First-principles data

At the RPBE on rescaled PBEsol geometries level, the solute W on the (111) surface of Rh (space group Fm-3m) (unreconstructed, with the B step (close-packed, with a triangular microfacet), on the vicinal (332) surface with terraces 12.3 Å wide, one W per 8.0 Å of step, with W in place of a step-edge Rh atom) shows a magnetic moment of W of 0.0 μB. At the PBEsol level, the W impurity on the (0001) surface of elemental ruthenium (space group P63/mmc) (unreconstructed, with the B step (close-packed, with a triangular microfacet), on the vicinal (01-19) surface with terraces 10.5 Å wide on average, between A and B steps in turn, one W per 8.1 Å of step, with W in place of a step-edge Ru atom) shows a magnetic moment of W of 0.0 μB.